Ag2CuAl4 in R-3m / PBEsol / DOS near E_F (about ±0.2 eV) 0.272 states/eV per atom